SiHI3 adsorbed on Ni-terminated δ-Ni2Si(100) (axes b < a < c) precovered with 2.9 PF3 per nm², 1.05 nm² cell by rev-vdW-DF2 (remark: the layer rearranges into a higher form than its reference, and a lower one may exist; an adsorbate has partly split; an adsorbed state may be short-lived) => d(I_ads–Ni_surf), shortest 2.54 Å, d(Si_ads–Ni_surf), shortest 2.23 Å, d(H_ads–Ni_surf), shortest 1.57 Å, longest I-Si bond length in the adsorbate 3.13 Å, Si–H bond length in the adsorbate 1.74 Å